Q: What does transition-state theory on rev-vdW-DF2//r2SCAN+rVV10 give for the reaction C6H15O3Si* + H2 → Si(nPr)(OMe)3 + H* at a full inhibitor layer of trimethoxy(propyl)silane (bound by Si(nPr)(OMe)3 → SiC6H15O3* + ½ H2; 1.8 per nm²) on bare Pt(111) (1.67 nm² cell, gas at 10 Pa) (remark: r2SCAN+rVV10 missed its lab check on layers' densities and losses; the saddle may be that of another motion)?
A: The activation energy of the reaction from the adsorbed state, from the local Arrhenius slope at 250 °C is 0.23 eV, the base-10 logarithm of the unimolecular rate constant from the adsorbed state in s⁻¹ at 250 °C is 9.5, the log10 of the back-reaction rate constant in s⁻¹ at 250 °C is 3.4 and the decadic logarithm of the reaction probability per incident molecule at 250 °C is -4.3.

Task: estimate the transition-state theory on r2SCAN+rVV10 result for the reaction RuO4 → RuO3* + O* at a full inhibitor layer of 1-octanethiol (bound by OctSH → C8H17S* + ½ H2; 5.6 per nm²), less one molecule per cell, on TiN (100), bare (1.78 nm² slab cell, gas phase at 10 Pa) (remark: not checked against measurements; from a constrained structure, not a true saddle; the reference layer relaxed to a lower form; with estimated vibrations).
Answer: activation energy of the reaction from the adsorbed state, from the local Arrhenius slope at 250 °C 1.00 eV, log10(ν / s⁻¹) of the reaction out of the adsorbed state at 250 °C 13.2, base-10 logarithm of the unimolecular rate constant from the adsorbed state in s⁻¹ at 250 °C 3.5, log10 of the back-reaction rate constant in s⁻¹ at 250 °C 8.3 and log10 of the forward rate per site in s⁻¹ at 250 °C, ignoring the reverse reaction 3.4

Task: estimate the ωB97M-V//r2SCAN+rVV10 result for the reaction O-H* + Ru(tmm)(CO)3 → O-Ru(CO)3(tmm·H)* (Ru(tmm)(CO)3 = tricarbonyl(trimethylenemethane)ruthenium) at a full inhibitor layer of (dimethylamino)dimethyl(3,3,3-trifluoropropyl)silane (bound by SiMe2(C2H4CF3)(NMe2) + H* → SiC5H10F3* + C2H7N; 2.1 per nm²) on amorphous SiO2 with 4.1 OH per nm² (1.45 nm² cell) (remark: not checked against measurements; from a constrained structure, not a true saddle; one patch of a glass that a learned potential made; the slab has a lower form).
Answer: apparent activation energy relative to the separated reactants 0.87 eV, ΔE‡ (from the adsorbed state) 1.51 eV and shift of the transition-state energy by the inhibitor, inhibited less uninhibited surface, each at its best site 0.74 eV

Q: What does r2SCAN+rVV10 give for the reaction O-H* + LaCp3 → O-La(C5H5)2* + CpH (LaCp3 = tris(cyclopentadienyl)lanthanum) on amorphous HfO2 surface bearing 6.7 OH groups per nm² (in-plane cell area 1.19 nm²) (remark: this method missed its lab check on barriers; one patch of a glass that a learned potential made)?
A: The ΔE‡ (from the adsorbed state) is 0.49 eV and the apparent activation energy relative to the separated reactants is -1.13 eV.